1. interstitial B at the Σ9 (221)[1-10] symmetric tilt grain boundary in fluorite CoSi2, most stable interstitial site that displaces no host atom, one solute atom per 1.27 nm²: r2SCAN (remark: not checked against measurements; it's nearly two separate defects in one place) segregation energy from its most stable form, which pushes one Co off its site into an interstice, in bulk CoSi2 (negative if bound) 0.17 eV